At the r2SCAN+rVV10 level, Pt(111) on Nb2C(01−11) (anti-CdI2 structure) shows a film–substrate separation of 2.13 angstrom.
At the r2SCAN+rVV10 level, Zr(0001) on ZrO2-ended BaZrO3(001) (cubic perovskite structure) shows a film–substrate separation of 2.02 angstrom.
According to r2SCAN+rVV10, TiN(001) on RuO2(110) (rutile structure) has a film–substrate separation of 1.73 angstrom.
At the r2SCAN+rVV10 level, Pt(111) on HfO2(111) (baddeleyite structure) shows a film–substrate separation of 1.84 angstrom.
At the r2SCAN+rVV10 level, Nb(110) on B-ended ReB2(0001) (rhenium diboride structure) shows a film–substrate separation of 1.64 angstrom.
According to r2SCAN+rVV10, the TiAl(101)–baddeleyite-type ZrO2(−111) interface has a film–substrate separation of 1.23 angstrom.
At the r2SCAN+rVV10 level, AgMg(110) on Hf-ended SrHfO3(010) (orthorhombic perovskite structure) shows a film–substrate separation of 2.00 angstrom.
At the r2SCAN+rVV10 level, the Os(0001)–rutile-type SiO2(110) interface shows a film–substrate separation of 1.99 angstrom.
According to r2SCAN+rVV10, the Ga(010)–BP(110) interface has a film–substrate separation of 1.86 angstrom.
According to r2SCAN+rVV10, the Rh(001)–polar orthorhombic hafnia-type HfO2(210) interface has a film–substrate separation of 1.67 angstrom.
At the r2SCAN+rVV10 level, the Mo(110)–B-terminated TaB2(0001) interface shows a film–substrate separation of 1.90 angstrom.
According to r2SCAN+rVV10, the Au(111)–LaAlO3(10−14) interface has a film–substrate separation of 2.23 angstrom.